Simulation summary

## cubic diamond (carbon), substitutional beryllium paired with substitutional sulfur, charge -1, spin 1/2, about Cs symmetry, nucleus: S with 3 C at 1.70 to 1.78 Å and 1 Be at 1.76 Å, part of the defect and with the most spin
PBEsol on HSE06 geometries results
remark: the isotropic part lacks core polarization
isotropic ³³S hyperfine coupling a: 13.6 MHz
axial ³³S hyperfine coupling b (A∥ = a + 2b): 19.2 MHz